Simulation summary

With binary-encounter-Bethe (BEB) theory on Hartree-Fock orbitals with an ωB97M-V threshold, we obtain for gaseous CrOF4 (name: tetrafluorooxochromium) (remark: not checked against measurements; its ionization threshold is unsure) a total EI cross section (15 eV) of 0.0155 Å², a total EI cross section (20 eV) of 0.393 Å² and a total EI cross section (30 eV) of 2.55 Å².